Computed values

Crystal & Space group & Functional & Theoretical band gap E$_g$ [eV] \\
\hline
AlCd$_3$Ni$_4$ & I4/mmm, tetragonal & r2SCAN & 0.00 \\